{"formula": "InGaZnO4 (amorphous, low density, 5.24 g/cm³)", "case": "O atom (bonded to 1 In and 2 Ga at 1.83 to 2.20 Å), defect-free, melt-quenched sample 3", "xc": "HSE06 on r2SCAN geometries", "remark": "such values missed their lab check; a learned potential made the glass", "C_Q(¹⁷O) [MHz]": 6.62}